First-principles data

Q: What does DFT (LDA) give for 4H-ZnS?
A: The directional harmonic mean hole mass ⟨1/m$_{h}$*⟩⁻¹ is 0.387 m0.
In experiments on ZnS (phase not stated), the hole mass is 0.58 m_e (300 K, zincblende and wurtzite not distinguished).

Task: estimate the AM05 result for Ag2LiScCl6 [Fm-3m] (at 6 GPa).
Answer: directional harmonic mean hole mass ⟨1/m$_{h}$*⟩⁻¹ 1.169 m0

Task: estimate the DFT (PBEsol) result for Hf$_{2}$N$_{2}$O [I4/mmm] (remark: doubtful).
Answer: directional harmonic mean hole mass ⟨1/m$_{h}$*⟩⁻¹ 0.586 m0

Q: What does DFT (PBE) give for hexagonal delafossite YCuO$_{2}$ (P = 12 GPa) (remark: doubtful)?
A: The directional harmonic mean hole mass ⟨1/m$_{h}$*⟩⁻¹ is 6.789 m0.

Task: estimate the DFT (r2SCAN) result for Zn2SeTe [R3m].
Answer: directional harmonic mean hole mass ⟨1/m$_{h}$*⟩⁻¹ 0.244 m0, G$_{Hill}$ 27.11 GPa, aggregate Young's modulus Y (VRH) 70.05 GPa, elastic stiffness c11 97.88 GPa and elastic stiffness c12 37.18 GPa

Task: estimate the LDA (VWN) result for MgZnO$_{2}$ [P4/mmm] (+2% [100] uniaxial strain) (remark: doubtful).
Answer: directional harmonic mean hole mass ⟨1/m$_{h}$*⟩⁻¹ 0.731 m0

Task: estimate the DFT (LDA) result for α-cristobalite SiO2 [P41212] (+1.12% shear strain between [110] and [001]).
Answer: directional harmonic mean hole mass ⟨1/m$_{h}$*⟩⁻¹ 1.717 m0

Task: estimate the rVV10 result for GeInSb$_{3}$S$_{7}$ [P3m1].
Answer: directional harmonic mean hole mass ⟨1/m$_{h}$*⟩⁻¹ 0.786 m0